Simulation summary

Task: estimate the Stillinger-Weber (force field) result for ordered Hg<sub>0.8</sub>Zn<sub>0.2</sub>S<sub>0.4</sub>Se<sub>0.6</sub> in Imm2 (remark: without LO-TO splitting).
Answer: highest zone-center phonon frequency 408 cm⁻¹

Q: What does DFT-PBE give for HfTi3O8 in Cmmm?
A: The computed smallest direct gap is 2.043 eV.

Q: What does non-SCC DFTB (tight binding) give for SiO<sub>2</sub> in Cmcm ((100)-plane biaxial strain: +1%)?
A: The energy relative to the unstrained cell is 1.123 meV/atom and the mean in-plane stress, positive in tension is 1.048 GPa.

Task: estimate the DFT-PBEsol result for PdNiSi in P3m1 (+1% uniaxial strain along [1-100]).
Answer: mean transverse strain -0.585 %